SiMe(NMe2)3 adsorbed on α-cristobalite SiO2(101) with 4.9 single silanols per nm², intact molecule, surface coverage 0.61 nm^-2 by r2SCAN+rVV10 => shortest hydrogen bond (O-H···N, from the surface's H to the acceptor) 1.56 Å, largest change in Si-N bond length on adsorption 0.058 Å, largest change in C-N bond length on adsorption 0.025 Å, largest change in Si-C bond length on adsorption -0.010 Å